r2SCAN run on CeNiSi [I41md] finished: volume = 18.7 Å3/atom
r2SCAN run on Ag3AsO3 [R3c] finished: volume = 14.2 Å3/atom